Compound  Case  Functional  Remark  Result
the reaction CH3CH(CH3)NCHCNCH(CH3)CH3* → CH3CH(CH3)NCHC* + CH3CH(CH3)N* on Si-terminated CoSi2(111)  -  harmonic transition-state theory on rev-vdW-DF2  this method missed its lab check on barriers  log10(k_1/s⁻¹), forward step, T = 200 °C 1.2; log10(k_1/s⁻¹), forward step, T = 300 °C 3.2; log10(k_1/s⁻¹), forward step, T = 400 °C 4.7; log10 of the reverse rate constant in s⁻¹ at 300 °C, per site at unit coverages 6.6
clean Ge(100)-p(2×2) surface with buckled dimers  etch step PF3(g) → F (on 1 Ge) + PF2 (on 1 Ge) (PF3 breaking its P-F bond), computational cell spanning 1.28 nm² in the surface plane  r2SCAN+rVV10  not checked against measurements; a higher saddle may lie on the way  barrier height ΔE‡ above the adsorbed pre-reaction complex 0.60 eV; E_TS (relative to separated reactants) -0.18 eV; backward activation energy E_a,b 0.41 eV
decomposition of chemisorbed or physisorbed Al(CH3)F to surface-bound Al(CH3) and F on Al/Co-terminated CoAl(110)  -  harmonic transition-state theory on optB88-vdW//rev-vdW-DF2  the same calculation in rev-vdW-DF2 missed its lab check on barriers  log10(k_1/s⁻¹), forward step, T = 200 °C 6.4; log10(k_1/s⁻¹), forward step, T = 300 °C 7.5; log10(k_1/s⁻¹), forward step, T = 400 °C 8.3; log10 of the reverse rate constant in s⁻¹ at 300 °C, per site at unit coverages 12.1
freestanding (100)-oriented rutile SnO2 (P42/mnm) film 6 cation layers thick  double-sided adsorption, 1 NH3 per side per (2×1) cell of 30 Å²  r2SCAN+rVV10  not checked against measurements  bulk-referenced out-of-plane strain between cation planes 1 and 2 (labeled from the surface, two-face average) 1.2 %; bulk-referenced out-of-plane strain between cation planes 2 and 3 (labeled from the surface, two-face average) 0.0 %; bulk-referenced out-of-plane strain between cation planes 3 and 4 (labeled from the surface, two-face average) -0.1 %
a-In–Ga–Zn–O with cation ratio In:Ga:Zn = 5:1:3  O atom (bonded to 3 In and 1 Zn; 3.52 Å from the defect) at interstitial H (charge -1; as H on metal; nearest metals Zn at 1.7 Å, In at 2.0 Å, In at 3.0 Å, Zn at 3.1 Å and In at 3.5 Å)  r²SCAN  such values missed their lab check; a learned potential made the glass; usually not the lowest form at this charge  C_Q(¹⁷O) 0.67 MHz; electric field gradient asymmetry parameter 0.55
methylated amorphous SiO2 (a model of SiOCH), with 2.8 Si-CH3 and 1.4 OH per nm²  reaction O-H* + BuCHCH2 → O-(BuCHCH2·H)* (BuCHCH2 = 1-hexene), 1.45 nm² cell  optB88-vdW//r2SCAN+rVV10  not checked against measurements; one patch of a glass that a learned potential made; the slab may have a lower form  E(adsorbed products) − E(separated reactants) -1.26 eV
amorphous In-Ga oxide (In:Ga = 1:1)  Ga atom (with a share of the trapped electrons; neighbours O at 1.92, 1.99, 2.06 and 2.16 Å; nearest metal Ga at 2.56 Å; 1.7 Å from the defect) at an O vacancy (charge 0; the missing O was bonded to 1 In and 2 Ga; nearest metals Ga at 1.7 Å, Ga at 1.7 Å, In at 2.5 Å, In at 2.9 Å and Ga at 3.2 Å)  r²SCAN  not checked against measurements; a learned potential made the glass; with the core hole its sign may differ  initial-state chemical shift of the Ga 1s binding energy from its mean in the defect-free film 0.13 eV; initial-state Ga 1s core-level binding energy shift relative to the same atom in the defect-free structure 0.10 eV
gaseous B(PH3)  name: (phosphine)boron  r2SCAN-D4//ωB97X-D3(BJ)  not checked against measurements  VDE (anion) 1.09 eV
CH3CNCH2/θ-CuAl2(001) (Al-terminated)  -  optB88-vdW//rev-vdW-DF2  the same calculation in rev-vdW-DF2 missed its lab check  E_form (ref. CH4(g), NH3(g), H2(g)) 2.44 eV
a-In–Ga–Zn–O with cation ratio In:Ga:Zn = 1:2:1  O atom (bonded to 2 In and 1 Ga; 3.08 Å from the defect) at an O vacancy (charge +2; the missing O was bonded to 1 In and 2 Ga; nearest metals In at 1.8 Å, Ga at 1.9 Å, Ga at 2.2 Å, Ga at 3.5 Å and Zn at 3.7 Å)  LAK on r2SCAN geometries  such values missed their lab check; a learned potential made the glass; includes a lasting rearrangement of the glass  C_Q(¹⁷O) 3.21 MHz
the aqueous cleavage of the Si-O bond of Si(OSiH3)3-OSiH3 (a cluster model of SiO2) by water  3 further explicit waters, in pure water, associative path  LC-ωPBE-D3(BJ)/SMD//B3LYP-D4  this method missed its lab check; in ωB97M-V/SMD it lies below a neighboring minimum, so is no barrier from that side  ΔG‡(TS1) vs. separated reactants (Si–O formation, 25 °C) 62.3 kJ/mol; Gibbs energy ΔG of transition state 2 (transfer of hydrogen) relative to the infinitely separated reactants at 25 °C 79.6 kJ/mol; Gibbs energy of the third activated complex (breaking of the Si-O bond and transfer of H) minus that of the separated reactants at 25 °C 77.0 kJ/mol
otherwise H-terminated Si(110)  reaction SiH3CH3(g) → SiH2CH3* + H* (dissociative adsorption) at two bonded surface atoms (bare Si and bare Si), cell cross-section 1.25 nm² parallel to the surface  HSE06-D3(BJ)//r2SCAN+rVV10 with a ωB97M-V cluster correction  r2SCAN+rVV10 missed its lab check on barriers  ΔE‡ (from the adsorbed state) 0.48 eV; TS energy vs. separated reactants -0.07 eV; ΔE‡_rev 2.34 eV; energetic span δE, max(E_j − E_i) with state j after state i 0.48 eV